Simulation summary

Within r2SCAN+rVV10, a short-circuited Ru(0001)/Hf0.5Zr0.5O2(111)/Ru(0001) capacitor with a polar Pca2_1 film (6 cation planes thick, ordered alloy, hcp Ru strained to fit the film, abrupt single-domain model, polarization counted from cubic fluorite, with Al in place of all the outermost cations and 1/2 O removed for each outermost cation at its top interface, polarized toward the top interface, at the interface that the polarization points away from) (remark: not checked against measurements) is found to have an interfacial O–Ru contact density (O in the film, Ru in the electrode) of 11.0 per nm², a minimum O(film)–Ru(electrode) interatomic distance d_min of 1.98 angstrom, an average O(film)–Ru(electrode) contact distance of 2.19 angstrom, an interfacial Zr–Ru contact density (Zr in the film, Ru in the electrode) of 17.7 per nm², a minimum Zr(film)–Ru(electrode) interatomic distance d_min of 2.96 angstrom and an average Zr(film)–Ru(electrode) contact distance of 3.43 angstrom.